PBEsol predicts that Ga2Al10As7PSb4 (Cm, monoclinic) has a calculated bandgap energy of 0.00 eV.